Computed values

Crystal	Symmetry	Functional	Width of hyperbolic range [eV]	Mean interband ε2 from 800 to 2500 nm
Mg6In5Sb	No. 10	DFT-r2SCAN	0.00	50
Ba2Pd4InGe3	P-4m2	DFT-r2SCAN	0.00	39
Y8SiSe3S3	No. 166	DFT-r2SCAN	0.00	23
Ba2TaNb4O9	No. 123	DFT-r2SCAN	0.51	7.5
Sr2Ir3AgGe4	No. 115	DFT-r2SCAN	0.00	44
Ca2MgRh4Ga3	P-4m2	DFT-r2SCAN	0.00	44
Au2InAl2	No. 194	DFT-r2SCAN	0.00	42
La3Pd2Sn7	No. 65	DFT-r2SCAN	0.00	42